## In2PSb, (110)-cut slab, t ≈ 9 Å, outermost P atoms replaced with N
PBEsol+D3 results
electron affinity χ: 4.12 eV

## Zn3S2Te(010) (Imm2), film thickness 11.9 Å
LDA results
electron affinity χ: 4.18 eV

## HgZnSeTe (Pmn21), (100) surface, 8.5 Å film
LDA results
electron affinity χ: 4.11 eV

## BeSnSb2 (I-42d), (110) surface, 14.9 Å film
r2SCAN results
electron affinity χ: 4.56 eV

## InGaAlP3(010) (Cc), film thickness 11.9 Å
WC results
electron affinity χ: 3.93 eV

## B-Ta2O5(001), film thickness 8.0 Å
MS2 results
electron affinity χ: 5.28 eV
measured: Ta2O5 (phase not stated): electron affinity = 3.2 eV

## Rb2LiCrBr6(10-10) (P-3m1), film thickness 18.9 Å
HISS results
electron affinity χ: 3.35 eV

## CsScS2(11-20) (R3m), film thickness 9.6 Å
PBEsol results
electron affinity χ: 2.19 eV

## ThTlTe2Br(010) (P21/m), film thickness 8.9 Å
N12-SX results
electron affinity χ: 3.27 eV

## InSbSnS (R3m), (11-20) surface, 9.5 Å film
r2SCAN+rVV10 results
electron affinity χ: 3.88 eV

## HgSe(100) (Pmn21), film thickness 15.8 Å
HSE06 results
electron affinity χ: 4.55 eV

## Mn2CoO6 (P-31m), two-dimensional crystal, 1L nanosheet
HSE03 results
electron affinity χ: 6.85 eV